First-principles data

According to HSE06 on r²SCAN+rVV10 geometries, zinc blende Al0.67Sc0.33N with C on 2.08% of the anion sites and O on 2.08% of the anion sites (zero stress, one Al32Sc16CN46O special quasirandom structure (SQS)) (remark: this method missed its lab check) has a computed band gap (counting any defect levels) of 3.2 eV.